Calculated properties

Compound & Case & Theory & Remark & Stable charge with the Fermi level at the VBM of GaN [e] & Stable charge with the Fermi level at the CBM of GaN [e] \\
\hline
an N dangling bond (backed by two Si) with S in place of the N near the interface of Si3N4 on the polar faces of GaN & 2.7 Å into the amorphous Si3N4 from interface 1, the Ga face, (0001), of GaN against Si3N4 & HISS & one site in one model; shallow levels aren't counted & 2 & 0.00 \\
nitrogen dangling bond with three Ga neighbours plus an added F atom, near the interface of SiO₂ grown on the polar faces of GaN & depth 1.1 Å in the GaN, N-polar (0001̄) face against SiO₂, interface 2 & HISS & one site in one model; shallow levels aren't counted; a lower structure may be missing; the passivant doesn't stay bonded at the defect; the defect moves or rebonds away from this site; the carrier is trapped on other atoms nearby & 1 & -2 \\